DFT results

According to DFT (r2SCAN), Ba$_2$NF [#164] has a net magnetic moment μ of 0.0 μB/atom. According to r2SCAN+rVV10, YNi2Al3 [P6/mmm] has a net magnetic moment μ of 0.0 μB/atom. At the DFT (r2SCAN) level, ZrNi$_2$Pt [#139] shows a net magnetic moment μ of 0.0 μB/atom. According to r2SCAN+rVV10, LaZn$_2$P$_2$ [#164] has a net magnetic moment μ of 0.0 μB/atom. According to DFT (r2SCAN), La2LuYSb2 [P-4m2] (remark: the magnetic order is undecided) has a net magnetic moment μ of 0.1 μB/atom. According to DFT (r2SCAN), MgInP$_3$O$_9$ [#188] has a net magnetic moment μ of 0.0 μB/atom. According to DFT-PBEsol, NiRhH2 [I41/amd] (remark: the magnetic order is undecided) has a net magnetic moment μ of 0.1 μB/atom. At the DFT (r2SCAN) level, ScPtAl [#62] shows a net magnetic moment μ of 0.0 μB/atom. According to DFT (r2SCAN), K$_3$AuS [#221] has a net magnetic moment μ of 0.0 μB/atom. According to r2SCAN+rVV10, Cs$_2$TeSe$_2$ [#36] has a net magnetic moment μ of 0.0 μB/atom. At the DFT-PBE level, Pd$_2$TeCl$_2$ [#72] shows a net magnetic moment μ of 0.0 μB/atom. At the DFT (r2SCAN) level, LiInGa [#62] shows a net magnetic moment μ of 0.0 μB/atom. At the DFT (r2SCAN) level, La$_2$ZnO$_4$ [#139] shows a net magnetic moment μ of 0.0 μB/atom. At the DFT (r2SCAN) level, Li$_9$Al$_4$Sn$_5$ [#164] shows a net magnetic moment μ of 0.0 μB/atom. At the DFT (r2SCAN) level, skutterudite iridium triantimonide shows a net magnetic moment μ of 0.0 μB/atom. According to r2SCAN+rVV10, diaspore-type gallium oxyhydroxide has a net magnetic moment μ of 0.0 μB/atom.